Simulation summary

Calculations on the (100) face of BaLaSi$_2$ (barium lanthanum silicide) (Cmcm) (6.8 Å thick) with DFT (PBEsol) yield a N(E) within ~0.2 eV of E$_F$ of 0.953 states/eV per atom.

Calculations on the (010) face of Zr$_2$Hf$_4$CN$_5$ (C2/m) (14.5 Å thick) with r²SCAN+SOC yield a N(E) within ~0.2 eV of E$_F$ of 0.350 states/eV per atom.